formula; symmetry; system; method; remark; result; observed
ordered AlSb0.125As0.875; F-43m; W_Al center, ordered-alloy host, Wyckoff position 16e, coordinated by 3 As and 1 Sb (mean bond length 2.49 Å); HSE06; "spin-orbit coupling matters here, and is left out; less sure for a partly filled d or f shell"; "charge-state transition level (+1/0) referenced to the VBM 1.17 eV; charge-state transition level (+1/0) under the CBM 0.50 eV"; -
HfSiO4; I4_1/amd; N_O–Ti_Hf center, lowest-energy configuration for each charge state; DD-r2SCAN; "its two charges lie on unlike sites or axes; not checked against measurements"; "charge-state transition level (+1/0) referenced to the VBM 2.28 eV; linear pressure coefficient of ε(+1/0) − E_VBM -5 meV/GPa; ∂(E_CBM − ε(+1/0))/∂P 30 meV/GPa"; -
rhombohedral LaAlO3; R-3c; Cr_Al center, total magnetization (μB): 2 for q = +1, 3 for q = 0; r2SCAN; this method missed its lab check; "charge-state transition level (+1/0) referenced to the VBM 1.07 eV; charge-state transition level (+1/0) under the CBM 3.32 eV"; -
quartz (SiO2); P3_221; Al_Si–H_i center, lowest-energy configuration for each charge state; DD-r2SCAN; not checked against measurements; "charge-state transition level (+1/0) referenced to the VBM 1.83 eV; linear pressure coefficient of ε(+1/0) − E_VBM 14 meV/GPa; ∂(E_CBM − ε(+1/0))/∂P 115 meV/GPa"; -
wurtzite AlN; P63mc; B on Al's site next to Sc on Al's site, in its lowest form at each charge; HSE06; not checked against measurements; "charge-state transition level (0/-1) referenced to the VBM 5.49 eV; linear pressure coefficient of ε(0/-1) − E_VBM 13 meV/GPa; ∂(E_CBM − ε(0/-1))/∂P 31 meV/GPa"; -
rutile GeO2; P4_2/mnm; vanadium substituting for Ge, lowest-energy configuration for each charge state; r2SCAN; not checked against measurements; "charge-state transition level (0/-1) referenced to the VBM 2.19 eV; linear pressure coefficient of ε(0/-1) − E_VBM 18 meV/GPa; ∂(E_CBM − ε(0/-1))/∂P 33 meV/GPa"; -
β-Ga2O3; C2/m; P_O center, 3-fold Ga-coordinated O site, mean distance 1.91 Å, total magnetic moment 0 μB for q = +3 and 1 μB for q = +2, metastable configuration for q = +3; r2SCAN; "it has rearranged away from the named sites; one charge is never the lowest (negative U); this method missed its lab check"; "charge-state transition level (+3/+2) referenced to the VBM 1.82 eV; charge-state transition level (+3/+2) under the CBM 1.21 eV"; -
3C-SiC; F-43m; Mg on Si's site, net spin 3 μB at charge +1 and 2 μB at charge 0; HSE06; -; "charge-state transition level (+1/0) referenced to the VBM 0.47 eV; charge-state transition level (+1/0) under the CBM 1.75 eV"; -
baddeleyite (ZrO2); -; N_O center, 3-fold Zr-coordinated O site, mean distance 2.09 Å, total magnetic moment 1 μB for q = +2 and 0 μB for q = +1, metastable configuration for q = +2; DD-r2SCAN; one charge is never the lowest (negative U); "charge-state transition level (+2/+1) referenced to the VBM 2.09 eV; charge-state transition level (+2/+1) under the CBM 3.92 eV"; -
baddeleyite-type HfO2; -; Ba_Hf–Ta_Hf center, lowest-energy configuration for each charge state; r2SCAN; "the spin is unsure; the pair may not be bound; one charge would lose its carrier to a band; not checked against measurements"; "charge-state transition level (-2/-3) referenced to the VBM 4.78 eV; linear pressure coefficient of ε(-2/-3) − E_VBM 30 meV/GPa; ∂(E_CBM − ε(-2/-3))/∂P -25 meV/GPa"; -
ferroelectric LiTaO3; R3c; Fe_i center; HSE06; "a lower state may be missing; less sure for a partly filled d or f shell; the host's gap is unsure; the guest may have taken a host atom's site; this method missed its lab check"; "charge-state transition level (+5/+3) referenced to the VBM 0.80 eV; charge-state transition level (+5/+3) under the CBM 4.63 eV; charge-state transition level (+3/+2) referenced to the VBM 3.07 eV; charge-state transition level (+3/+2) under the CBM 2.36 eV; charge-state transition level (+2/+1) referenced to the VBM 4.97 eV; charge-state transition level (+2/+1) under the CBM 0.46 eV"; -
ordered In0.5Al0.5P; P-4m2; W_i center; r2SCAN with HSE06 band edges; "a lower state may be missing; spin-orbit coupling matters here, and is left out; less sure for a partly filled d or f shell"; "charge-state transition level (+2/+1) referenced to the VBM 0.73 eV; charge-state transition level (+2/+1) under the CBM 1.54 eV; charge-state transition level (+1/0) referenced to the VBM 1.24 eV; charge-state transition level (+1/0) under the CBM 1.02 eV"; -
ordered Hf0.5Zr0.5O2; Pc; V_O–H_i center, O site, 2 Hf + 2 Zr neighbours at a mean 2.19 Å, net moment 1 μB at charge 0 and 0 μB at charge -1, metastable form at charge 0; HSE06; one charge is never the lowest (negative U); "charge-state transition level (0/-1) referenced to the VBM 4.77 eV; charge-state transition level (0/-1) under the CBM 0.85 eV"; -
substitutional Fe on the N site (Fe_N) in freestanding monolayer h-BN; -; -; dielectric-dependent range-separated hybrid r2SCAN; such values missed their lab check; "charge-state transition level (+2/+1) referenced to the VBM -0.04 eV; Fermi-level position of the +2/+1 charge-state transition, with the vacuum level as zero -7.89 eV; charge-state transition level (+1/0) referenced to the VBM 3.07 eV; Fermi-level position of the +1/0 charge-state transition, with the vacuum level as zero -4.78 eV; charge-state transition level (0/-1) referenced to the VBM 5.82 eV; Fermi-level position of the 0/-1 charge-state transition, with the vacuum level as zero -2.02 eV"; -
diamond-cubic Ge; Fd-3m; B on Ge's site next to S on Ge's site, in its lowest form at each charge; r2SCAN; -; "charge-state transition level (+1/0) referenced to the VBM 0.20 eV; linear pressure coefficient of ε(+1/0) − E_VBM -27 meV/GPa; ∂(E_CBM − ε(+1/0))/∂P 74 meV/GPa"; -
alpha-Al2O3; R-3c; Si on Al's site, net spin 0 μB at charge -1 and 1 μB at charge -2; r2SCAN; "it has rearranged away from the named sites; this method missed its lab check"; "charge-state transition level (-1/-2) referenced to the VBM 6.87 eV; charge-state transition level (-1/-2) under the CBM 0.28 eV"; -
ordered In0.25Al0.75As; P-43m; Cr_Al center, alloy with an ordered atomic arrangement; DD-RSH-CAM; "less sure for a partly filled d or f shell; this method missed its lab check"; "charge-state transition level (0/-1) referenced to the VBM 0.69 eV; charge-state transition level (0/-1) under the CBM 1.57 eV"; -
ordered Sc0.125Al0.875N; Cm; Pd_Al center, ordered-alloy cell, site 2a, N coordination number 4, mean interatomic distance to these N atoms 1.91 Å; DD-RSH-CAM; less sure for a partly filled d or f shell; "charge-state transition level (+2/+1) referenced to the VBM 0.86 eV; charge-state transition level (+2/+1) under the CBM 5.15 eV; charge-state transition level (+1/0) referenced to the VBM 1.52 eV; charge-state transition level (+1/0) under the CBM 4.49 eV; charge-state transition level (0/-1) referenced to the VBM 2.57 eV; charge-state transition level (0/-1) under the CBM 3.43 eV"; -
wurtzite GaN; P6_3mc; Li_Ga–O_N center, total magnetization (μB): 2 for q = +1, 1 for q = 0; r2SCAN; "one charge would lose its carrier to a band; this method missed its lab check"; "charge-state transition level (+1/0) referenced to the VBM -0.10 eV; charge-state transition level (+1/0) under the CBM 2.46 eV"; -
luzonite Ga0.75Al0.25As; -; S_As center, alloy with an ordered atomic arrangement; DD-RSH-CAM + a hydrogenic model with r2SCAN's band mass; this method missed its lab check; "charge-state transition level (+1/0) referenced to the VBM 1.89 eV; charge-state transition level (+1/0) under the CBM 0.00 eV"; -
zinc-blende GaAs; F-43m; Te_As–V_Ga center, total magnetization (μB): 2 for q = 0, 1 for q = -1; DD-r2SCAN; -; "charge-state transition level (0/-1) referenced to the VBM 0.33 eV; charge-state transition level (0/-1) under the CBM 1.02 eV"; -
an extra Co atom in amorphous GeS2; -; mean over cells' lowest sites; r2SCAN+rVV10 on r2SCAN geometries; "not checked against measurements; a learned potential made the glass; the guest binds to a flaw of the glass in some cells; charge or spin leaves the guest in some cells"; charge-state transition level (+1/0) referenced to the VBM 0.07 eV; -
C; Fd-3m; O on C's site, net spin 0 μB at charge 0 and 1 μB at charge -1; DD-r2SCAN; "the spin is unsure; may be a broken-symmetry spin state"; "charge-state transition level (0/-1) referenced to the VBM 4.36 eV; charge-state transition level (0/-1) under the CBM 1.22 eV"; C60 (Fm-3m): defect level below the conduction band = 0.3 eV (film, for O, acceptor-like recombination centre)
tetragonal BaTiO3; P4mm; Ag_Ti center; G0W0@r2SCAN + r2SCAN relaxation energies; "the perfect host is probably unstable at 0 K; less sure for a partly filled d or f shell; the host's gap is unsure; not converged with the cell's size; not checked against measurements"; "charge-state transition level (-1/-2) referenced to the VBM 1.05 eV; charge-state transition level (-2/-3) referenced to the VBM 1.78 eV"; -